Zn at the Σ11 (113)[1-10] symmetric tilt grain boundary in fcc Al (substituting for Al, 1.08 solute atoms per nm²) was studied in r2SCAN meta-GGA, where its shortest Zn-Al distance equals 2.63 Å and its expansion normal to the boundary, relative to the clean one equals 0.00 Å.